compound & symmetry & system & functional & remark & result \\
\hline
C substituting for N at the 180° domain wall on (21$\bar{3}$0) in wurtzite AlN & - & an IDB* with a kink every 2½ cells, whose step moves those kinks, at -2% biaxial strain across the polar axis, charge -1, one defect per 81 Å² of wall & LDA on r2SCAN+rVV10 geometries & not checked against measurements; uncorrected for its images' field, which can attract the wall & activation energy for the domain wall to step through the defect (easier direction) 1.062 eV; activation energy of the single wall step that crosses the defect, taken in the harder direction 1.063 eV; overall activation energy for the domain wall to cross the defect, easier direction 1.326 eV; ΔE$_{barrier}$ for the DW to pass the defect, overall, harder direction 1.336 eV \\
indium gallium zinc oxide & P2/m, monoclinic & Ga–N complex (Ga$_{\mathrm{Zn}}$–N$_{\mathrm{O}}$), Ga and Zn ordered in rows, charge 0, on the O site with 2 Ga at 1.89 to 1.90 Å and 2 Zn at 1.99 to 2.34 Å, atom: O with 1 Ga at 2.00 Å and 3 In at 2.17 to 2.19 Å, 2.0 Å from the defect & PBEsol ΔSCF on r2SCAN geometries & such values missed their lab check & O 1s XPS chemical shift vs. the equivalent site in the defect-free crystal 0.05 eV; O 1s BE shift referenced to the mean over O sites in the pristine host -0.18 eV \\
amorphous 1:3:2 indium-gallium-zinc oxide & - & Ga atom (bonded to 4 O at 1.84 to 1.95 Å), defect-free, quenched sample 3 & HSE06 on r2SCAN geometries & such values missed their lab check; a learned potential made the glass & ⁷¹Ga QCC (C_Q) 19.3 MHz \\
cubic Al$_2$Sc & Fd$\bar{3}$m & off-center substitutional Cl at the Al site & r²SCAN & - & relaxation volume in a 192-site supercell 9.1 Å³; d$_{min}$(defect–Al) 2.42 Å; displacement of the Cl defect atom from its site center 1.02 Å \\
hydroxyl-covered (0001) face of alpha-Al$_2$O$_3$ with 15.3 bridged OH groups/nm² & - & band of the antisymmetric Mo-O stretch of O bonded to two Al and Mo (mixed with the bend of OH bonded to two Al; skeletal bend at Al bonded to six O; one mode per cell) at the reacting site after the step O-H* + O-MoF5* → (O)2MoF4* + HF (earlier: MoF6 binds at O-H and loses F as HF), 1.4 nm² cell & r2SCAN+rVV10 & the product may have lower forms; less sure, as it couples to atoms that were held & portion of the band attributable to the stated motion 32 % \\
oxygen vacancy near the a-Al$_2$O$_3$/a-InGaZn$_4$O$_7$ interface & - & 5.1 Å into the amorphous Al2O3 from interface 2, at a site bonded to 3 Al & HSE06 & one site in one model; one charge is only metastable; a lower structure may be missing; this method missed its lab check & defect level (+2/+1) above E$_V$ of a-InGaZn$_4$O$_7$ 4.51 eV; (+2/+1) charge transition level below the CBM of amorphous InGaZn$_4$O$_7$ -2.04 eV; defect level (+2/+1) above E$_V$ of a-Al$_2$O$_3$ 4.33 eV; (+2/+1) charge transition level below the CBM of amorphous Al$_2$O$_3$ 1.11 eV; defect level (+2/0) above E$_V$ of a-InGaZn$_4$O$_7$ 3.98 eV; (+2/0) charge transition level below the CBM of amorphous InGaZn$_4$O$_7$ -1.51 eV \\
F-43m 3C-SiC with In impurities filling 3.12% of the C sites (N_In = 1.5×10²¹ cm⁻³) & - & periodic array of neutral dopants, at the undoped r2SCAN lattice, no spin-orbit coupling & TASK on r2SCAN geometries & not checked against measurements & calculated energy gap of the pure host crystal 1.990 eV \\
amorphous 4:2:3 indium-gallium-zinc oxide & - & O atom (bonded to 2 In and 2 Zn; 2.77 Å from the defect) at interstitial H (charge -1; as H on metal; nearest metals In at 1.8 Å, Zn at 2.3 Å, In at 2.8 Å, Zn at 3.0 Å and Zn at 3.1 Å) & r²SCAN & such values missed their lab check; a learned potential made the glass; usually not the lowest form at this charge; the sign means little, as η is near 1 & electric quadrupole coupling constant C_Q of the O-17 nucleus 1.72 MHz; asymmetry parameter η of the electric field gradient tensor 0.98 \\
monoclinic hafnium dioxide & - & Hf vacancy (V$_{\mathrm{Hf}}$), net spin 1 μB at charge -3 and 0 μB at charge -4 & HISS & one charge is never the lowest (negative U); the host also self-traps holes; from an extrapolated curve; such barriers missed their lab check, and real ones can be far lower & ΔE$_b$ for hole capture, q = -4 (classical, from potential energy curves along the configuration coordinate) 0.18 eV \\
gas-phase reaction TaCl4(OH) → TaCl3(OH) + Cl & - & - & a collision-limit estimate on r2SCAN-D4//PBE0-D3(BJ) & not checked against measurements & log₁₀ of the upper-bound high-pressure-limit rate coefficient in s⁻¹ at 200 °C -24.8; log₁₀ of the upper-bound high-pressure-limit rate coefficient in s⁻¹ at 300 °C -17.5; log₁₀ of the upper-bound high-pressure-limit rate coefficient in s⁻¹ at 400 °C -12.3 \\
low-cristobalite SiO$_2$ (101) facet carrying trimethylsilyloxy groups at 2.4/nm² and OH at 2.4/nm² & - & O atom (bonded to C and Si of the surface; accepting an H bond from O) of reacted atomic O (turned into CH3O (with CH3 from the slab, on Si)), coverage 0.61 per nm² & PBEsol ΔSCF on r2SCAN+rVV10 geometries & not checked against measurements; one of several forms of this termination; other products may be lower & O 1s XPS peak shift in binding energy, referenced to O with 2 bonded H neighbours in H$_2$O vapour -2.47 eV \\
clean β-Si$_3$N$_4$(0001) slab & - & band of the scissor of CH2 bonded to C and N (mixed with the antisymmetric deformation of CH3 bonded to C; the higher in wavenumber of 2 such; one mode per cell) at the reacting site after the step Hf(NEtMe)4 → Hf(NEtMe)3* + NEtMe*, 1.5 nm² cell & r2SCAN+rVV10 & not checked against measurements; the product may have lower forms & IR band intensity per simulation cell (electric field along the surface normal) 2.5 km/mol \\
titanium trialuminide & I4/mmm, tetragonal & W at the Ti position (W$_{\mathrm{Ti}}$), D022 structure & r²SCAN & - & relaxation volume in a 256-site supercell -5.0 Å³; d$_{min}$(defect–Al) 2.69 Å; Bader charge on the W point-defect atom -3.15 e \\
the aqueous cleavage of the Si-N bond of Si(OH)3-NH2 (a cluster model of silicon nitride) by two HF & - & 3 further explicit waters, etchant at 1 mol/L, its parts already together, associative path & DLPNO-CCSD(T)/CBS//B3LYP-D4 plus ωB97M-V/SMD solvation & this method missed its lab check; the change with temperature is unreliable; ωB97M-V's Si-N barriers are far below those from measured etch rates & common logarithm of the transition-state theory (TST) rate per bond per second with 1 molar pre-associated etchant at 80 °C 10.6 \\
amorphous 2:1:1 indium-gallium-zinc oxide & - & O atom (bonded to 3 In; 1.88 Å from the defect) at interstitial H (charge -1; as a hydroxyl; nearest metals In at 2.5 Å, Zn at 2.6 Å, Ga at 2.6 Å, In at 2.6 Å and In at 3.0 Å) & r²SCAN & such values missed their lab check; a learned potential made the glass; it may ionize in a larger cell; metals trap two of the electrons, and in HSE06 such forms are almost never as stable as charge +1; includes a lasting rearrangement of the glass & electric quadrupole coupling constant C_Q of the O-17 nucleus 4.74 MHz; asymmetry parameter η of the electric field gradient tensor 0.23 \\
interstitial C at the Σ11 (113)[1-10] symmetric tilt grain boundary in fluorite CoSi2 & - & 1.07 solute atoms per nm² & PBEsol + Landauer transport & the same calculation in r2SCAN missed its lab check on pure metals' clean boundaries; may not be converged & impurity-induced excess boundary resistance (resistance × area) 0.16 fΩ m²; specific resistance 2.03 fΩ m²; mean probability of electron backscattering at the interface 62.2 %; conductance per area from the Landauer formula 0.3063 ×10¹⁵ S/m² \\
Cu(111) with 4.6 Br per nm² on its terrace & - & etch step *CuBr + *Br → CuBr2(g) (the Cu is an adatom, and takes Br from the terrace), 0.88 nm² cell & r2SCAN+rVV10 & the open-shell product is less sure & ZPE correction to ΔE$_r$ to the separated products -0.02 eV \\
elementary step CH$_3$CH(CH$_3$)CH(CH$_3$)CH$_3$* + * → CH$_3$CH(CH$_3$)C(CH$_3$)CH$_3$* + H* on Ru(0001) & - & - & harmonic transition-state theory on RPBE//rev-vdW-DF2 & - & log10 of the reverse reaction rate per site in s⁻¹ at unit coverages and 300 °C 8.2; common logarithm of the reaction probability per molecule striking the surface from the gas at 300 °C -18.5 \\
elementary step *WCl$_5$ + *AlH$_2$ → *WCl$_4$ + *AlH$_2$Cl on the W(110) surface & - & - & r2SCAN+rVV10//rev-vdW-DF2 & the same calculation in rev-vdW-DF2 missed its lab check; the barrier may be far too high, as the path may not begin at the reactant's lowest pose; only an estimate, as no saddle converged & E$_{TS}$ − E$_{IS}$, with the reactants adsorbed separately as the initial state 0.63 eV \\
Th3P4-type La$_3$Te$_4$ & - & r2SCAN structure & LAK & without dispersion, so weakly bound layers or chains may lie too far apart & ρ₀ × λ, isotropic constant electron mean free path 29.2 ×10⁻¹⁶ Ω m² \\
hcp Ru(0001) / 4 atomic planes of bcc Ta(110) / hcp Ru(0001) junction & - & listed from the bottom up, matched at 11:9:11 surface cells, strained by up to 0.1%, each crystal's close-packed rows turned from the last one's by 5° then 5° & RPBE & the same calculation in r2SCAN missed its lab check; an idealized interface & adhesion energy of the Ta/upper Ru interface 4.60 J/m2 \\
rutile TiO2 with 4 Mg for Ti and 8 Ta for Ti in 12 formula units & - & lowest arrangement found, stress-free, space group P42/mnm, the ideal rutile cell's axes a ≤ b & PBEsol on r2SCAN+rVV10 geometries & not checked against measurements & average a-axis dynamical effective charge of tantalum 6.86 e; site-averaged b-axis Born effective charge of tantalum 6.86 e; site-averaged BEC of Ta along c 7.83 e; average a-axis dynamical effective charge of magnesium 2.31 e; site-averaged b-axis Born effective charge of magnesium 2.31 e; site-averaged BEC of Mg along c 2.50 e \\
bare rutile TiO2(110) & - & reaction MoO2Cl2 → MoO2Cl* + Cl* (dissociative adsorption), 1.15 nm² cell & r2SCAN+rVV10 & not checked against measurements; sensitive to the slab's thickness & binding energy before reaction (negative if bound) -1.50 eV; ΔE$_{rxn}$ from the separated reactants to the product -1.98 eV; E(product, best site found) − E(separated reactants) -2.53 eV \\
amorphous In-Ga-O with In:Ga = 1:2 & - & O atom (of those within 4 Å) whose 1s level changes most at an O vacancy holding one H (charge +1) & LAK ΔSCF on r2SCAN geometries & not checked against measurements; a learned potential made the glass; without the cell's charged background, about 0.2 eV higher per unit of positive charge; some sites include a lasting rearrangement of the glass & average O 1s binding energy shift of 6 sites with respect to the O average in the defect-free film 0.34 eV; O 1s chemical shift with respect to the average O 1s binding energy in the defect-free film, lowest of 6 sites -0.10 eV; O 1s chemical shift with respect to the average O 1s binding energy in the defect-free film, highest of 6 sites 0.83 eV \\
hydroxylated m-ZrO$_2$($\bar{1}$11) with 4.5 bridging OH/nm² & - & reaction [C4H8O]H* + MoO2Cl2 → [C4H8O]MoO2Cl* + HCl at a full inhibitor layer of butanal (bound by butanal + H* → C4H9O*; 3.0 per nm²), 1.33 nm² cell, gas at 10 Pa & transition-state theory on optB88-vdW//r2SCAN+rVV10 & not checked against measurements; with estimated vibrations & log10 of the site-normalised net rate (s⁻¹) at 250 °C, parallel reactions not considered 4.2; log10 of the site-normalised net rate (s⁻¹) at 400 °C, parallel reactions not considered 4.2; log10 of the site-normalised net rate (s⁻¹) at 550 °C, parallel reactions not considered 4.1 \\
aqueous cleavage of the Si-O bond of Si(CH=CH2)(OH)2-OSiH3 (a cluster model of a low-k film or a silane's monolayer) by water & - & 3 further explicit waters, in pure water, associative path & ωB97M-V/SMD//B3LYP-D4 & this method missed its lab check & gas-phase electronic component of the free-energy barrier at 25 °C 21.5 kJ/mol; solvation contribution to the Gibbs free energy of activation (implicit solvent, 25 °C) 9.7 kJ/mol; vibrational zero-point term in the activation Gibbs energy at T = 25 °C 15.4 kJ/mol; thermal enthalpy contribution to the Gibbs free energy of activation at 25 °C -6.6 kJ/mol; entropic contribution (−TΔS‡) to the Gibbs free energy of activation at 25 °C 59.2 kJ/mol \\
gas-phase dissociative electron attachment e⁻ + InMe3(NHMe2) → InMe2(NHMe2) + CH3⁻ & - & - & PBE0-D3(BJ)//ωB97X-D3(BJ) & not checked against measurements & thermochemical threshold E$_{th}$(0 K) 2.81 eV \\
OH-terminated a-WO$_3$ (4.1 OH/nm²) as a model for tungsten native oxide & - & reaction Hf(NMe2)4 → HfC8H24N4(H2)* (in which the surface's O-H bond parts, with what it took from the surface in brackets; Hf(NMe2)4 = tetrakis(dimethylamido)hafnium) at a full inhibitor layer of (dimethylamino)trimethylsilane (bound by SiMe3(NMe2) + H* → SiC3H9* + C2H7N; 2.7 per nm²), 1.46 nm² cell, gas at 10 Pa & transition-state theory on HSE06-D3(BJ)//r2SCAN+rVV10 & not checked against measurements; a higher saddle may lie on the way; from a constrained structure, not a true saddle; one patch of a glass that a learned potential made; with estimated vibrations & base-10 logarithm of the unimolecular rate constant from the adsorbed state in s⁻¹ at 250 °C -21.2 \\
ZnO with 41.7% cation-site Be doping in the layered-hexagonal (h-BN-type) phase, layers held planar & - & stress-free, one quasi-random Zn28Be20O48 cell & r2SCAN+rVV10 & not checked against measurements & lattice constant a 3.073 Å; lattice constant c 4.810 Å \\
the gas-phase dissociative ionization e⁻ + PFCl → PF + Cl⁺ + 2 e⁻ & - & - & B2GP-PLYP-D3(BJ)//ωB97X-D3(BJ) & not checked against measurements & thermochemical threshold E$_{th}$(0 K) 16.30 eV \\
gas-phase ion-pair formation e⁻ + InMe2(NH2) → InMe(NH2)⁺ + CH3⁻ + e⁻ & - & - & r2SCAN-D4//ωB97X-D3(BJ) & not checked against measurements & thermochemical threshold E$_{th}$(0 K) 8.88 eV \\
gaseous Si(OH)2(OMe)2 & - & name: dihydroxydimethoxysilane & r2SCAN-D4//ωB97X-D3(BJ) & not checked against measurements & vertical IE 9.84 eV; adiabatic ionisation potential (AIP) 9.26 eV \\